phosphorus dopant replacing silicon at site 1 of atomic plane 4 (coordinated by 4 Si) at the interface between silicon and amorphous Ti₀.₃₃Si₀.₆₇, sample 3; a tunnelling model on r2SCAN (VASP, relaxed); log₁₀(ρc in Ω·cm²) -9.54
oxygen on a monolayer of Ru on Pt(111), after 30 L of O2 at 400 K; PET-MAD (a learned potential); differential O adsorption energy at the final coverage -2.50 eV; average O adsorption energy -3.45 eV